Calculated properties

Compound  Case  Functional  Remark  Result
5-layer stack of WSe2 in AbA BcB CaC AcA CbC stacking  stacking notation starts at the bottom, capitals mark anions  r2SCAN+rVV10  not checked against measurements  conduction band minimum relative to the vacuum above (at 0.53 of the way from Γ to K) -3.892 eV; share of the conduction band minimum on layer 1 from the bottom 18 %; share of the conduction band minimum on layer 2 from the bottom 31 %; share of the conduction band minimum on layer 3 from the bottom 29 %; share of the conduction band minimum on layer 4 from the bottom 18 %; share of the conduction band minimum on layer 5 from the bottom 4 %
CH3CH2C* → CH3CHC* + H* on Co(0001)  -  rev-vdW-DF2  not checked against measurements  reaction energy (each species adsorbed separately) 0.06 eV
amorphous In-Zn oxide (In:Zn = 1:1)  In atom (neighbours O at 2.11, 2.15, 2.26, 2.31 and 2.38 Å; nearest metal Zn at 2.92 Å; 5.19 Å from the defect) with the most spin in its sphere at an O vacancy holding one H (charge 0; as H on metal; the missing O was bonded to 2 In and 2 Zn; nearest metals In at 2.0 Å, Zn at 2.1 Å, In at 2.2 Å, Zn at 2.3 Å and Zn at 3.0 Å)  HSE06 on r2SCAN geometries  not checked against measurements; a learned potential made the glass; it may ionize in a larger cell; this method's Ga and In couplings were 30 to 70% too small in two measured radicals; the isotropic part lacks core polarization; this form is never the stable one in HSE06  isotropic ¹¹⁵In hyperfine coupling 2131 MHz; principal ¹¹⁵In hyperfine value (smallest in size) 2055 MHz; principal ¹¹⁵In hyperfine value (middle in size) 2060 MHz; principal ¹¹⁵In hyperfine value (largest in size) 2279 MHz
rearranged form of bare monoclinic HfO2(001), after adsorbing 8.5 HBr per nm²  removal of one surface atom as H2O(g), 1.05 nm² cell  rev-vdW-DF2//r2SCAN+rVV10  not checked against measurements; a rebuilt layer, which a real surface needn't reach; an upper bound  removal energy (at the easiest site found, with any ligands taken from the surface) 1.57 eV
SiH3SiH2 adsorbed on Si-terminated tetragonal WSi2(112)  -  RPBE//rev-vdW-DF2  the same calculation in rev-vdW-DF2 missed its lab check  formation energy (against SiH4(g) and H2(g)) -0.41 eV
m-HfO2(-111) fluorinated to 18.3 F per nm²  reaction Hf(py)* + pyridine(g) → Hf(py)2* (py = pyridine) at a top Hf atom (originally bonded to already come out onto the surface, 6.3 Å from its site, and has 6 F), 1.31 nm² cell of a rebuilt version of the surface  rev-vdW-DF2//r2SCAN+rVV10  not checked against measurements; crowded by its periodic images; the surface has many rebuilt forms, and lower ones may exist; the surface is metastable, as it has a lower form  reaction energy of the ligand's uptake -1.67 eV
breaking of the Ta-O bond in a cluster model of Ta2O5, TaO(OH)2-OTaO(OH)2, on reaction with F⁻ in the aqueous phase  extra explicit H2O: 3, etchant: 1 mol/L, path: alternative to lowest found, mechanism: metal binds incoming group first  ωB97M-V/C-PCM//B3LYP-D4  this method missed its lab check; the metal has fewer neighbors than in many solids, so may react far more easily than its film; the metal may hold too few waters; ωB97M-V's barriers on metals are below measured ones; forms with a further bridge, which can be much lower, were left out  Gibbs energy barrier at 25 °C (largest rise from the reactants or any minimum reached first) 71.1 kJ/mol
4H-silicon carbide  interstitial Co atom (Co_i), net magnetization 2 μB (q = +1), 1 μB (q = 0), metastable geometry for q = +1  DFT-r2SCAN  one charge is never the lowest (negative U); such barriers missed their lab check, and real ones can be far lower  Marcus capture barrier (electron capture at charge +1) 0.88 eV; classical capture barrier from the configuration-coordinate curves (hole capture at charge 0) 0.37 eV; Marcus capture barrier (hole capture at charge 0) 0.18 eV